Sr$_{3}$Co(CN)$_{3}$ [P6$_{3}$/m, no. 176] by r²SCAN + SOC => valence spin splitting 0.00 meV, valence spin splitting coefficient α 0.00 eV Å, conduction spin splitting 0.00 meV, conduction spin splitting coefficient α 0.00 eV Å
La$_{2}$Mg$_{4}$CuAu [Amm2, no. 38] by r²SCAN => states at the Fermi level 0.56 per eV per atom
PtO2(O2) [C2/m] by r²SCAN+rVV10 => volume 13.1 Å³ per atom
Ti$_{3}$Ni$_{3}$Pd [P6$_{3}$/m, no. 176] by r²SCAN => mean Bader charge (Ti) 1.32 e, mean Bader charge (Ni) -0.74 e, mean Bader charge (Pd) -1.73 e